DFT results

According to HSE06, Mn_i-Au_Si in diamond cubic silicon (Fd-3m, no. 227) (charge +1, spin 3/2, about C3v symmetry, nucleus: Si with 4 Si at 2.34 to 2.35 Å, 4.84 Å from the atom with the most spin, mean of 3 alike) (remark: may be spin-contaminated; sensitive to the k-mesh; the isotropic part lacks core polarization) has an isotropic part of the ²⁹Si hyperfine tensor of -6.24 MHz and an anisotropic ²⁹Si hyperfine constant b (A∥ = a + 2b) of -0.32 MHz.

At the DD-PBE0 on HSE06 geometries level, a Mg_Si center in 3C-silicon carbide (F-43m, no. 216) (3C polytype, charge 0, spin 1, about C3v symmetry, nucleus: Si with 4 C at 1.89 Å, 3.43 Å from the atom with the most spin, mean of 3 alike) (remark: the isotropic part lacks core polarization) shows an isotropic part of the ²⁹Si hyperfine tensor of 1.87 MHz and an anisotropic ²⁹Si hyperfine constant b (A∥ = a + 2b) of -0.13 MHz.

According to HSE06, Ti_Si-Si_N in β-silicon nitride (P6_3/m, no. 176) (charge 0, spin 1/2, on the N site with 3 Si at a mean 1.73 Å, about Cs symmetry, nucleus: Si with 3 N at 1.85 to 1.99 Å, part of the defect, 2.64 Å from the atom with the most spin) (remark: the isotropic part lacks core polarization) has an isotropic part of the ²⁹Si hyperfine tensor of 4.34 MHz and an anisotropic ²⁹Si hyperfine constant b (A∥ = a + 2b) of -1.93 MHz.

According to DD-PBE0 on HSE06 geometries, a Fe_Si center in zinc-blende SiGe (F-43m, no. 216) (an ordered alloy, charge 0, spin 2, about C3v symmetry, nucleus: Si with 4 Ge at 2.38 to 2.41 Å, 3.96 Å from the atom with the most spin, mean of 6 alike) (remark: the isotropic part lacks core polarization) has an isotropic part of the ²⁹Si hyperfine tensor of -5.55 MHz and an anisotropic ²⁹Si hyperfine constant b (A∥ = a + 2b) of -1.08 MHz.

At the HSE06 level, a Ni_Hf center in tetragonal hafnium orthosilicate (I4_1/amd, no. 141) (charge -2, spin 1, about C2v symmetry, nucleus: Si with 4 O at 1.61 to 1.64 Å, 3.45 Å from the atom with the most spin, mean of 2 alike) (remark: the isotropic part lacks core polarization) shows an isotropic part of the ²⁹Si hyperfine tensor of -2.95 MHz and an anisotropic ²⁹Si hyperfine constant b (A∥ = a + 2b) of -0.55 MHz.